Simulation summary

formula, space group, system, functional, remark, average electron effective mass [m_e], measured
ScInGaN₃, "P3m1, no. 156", -, PBE, -, 0.38, -
antifluorite Li₂Se, "Fm3̄m, no. 225", 6 GPa, vdW-DF-cx, -, 0.35, -
ordered Mg₀.₅Zn₀.₅O, "P4/mmm, no. 123", under +1.5% shear between [001] and [100], PBE+D3(BJ), -, 0.23, -
zinc-blende BeS, F-43m, +2.4% uniaxial strain along [111], r2SCAN, -, 0.37, -
rocksalt SrSe, "Fm3̄m, no. 225", -, r2SCAN, -, 0.40, -
elpasolite Cs₂NaYBr₆, -, -, LDA, -, 1.28, -
Na₂HgO₂, "I4/mmm, no. 139", -, PBE+D3(BJ), -, 0.55, -
rocksalt NaF, -, "-3% [110] uniaxial strain, lateral dimensions fixed", PBE+D3, -, 0.56, -
GaAl2P2Sb, I-4m2, -, PBEsol, -, 0.36, -
GaAl₂PAs₂, "Cm, no. 8", -, r2SCAN, doubtful, 0.33, -
HfNiGe, "F4̄3m, no. 216", -2.4% biaxial strain parallel to (001), r2SCAN, -, 0.69, -
zincblende AlAs, "F4̄3m, no. 216", -, PBEsol, -, 0.31, "electron mass = 0.35 m_e (zincblende, X minimum)"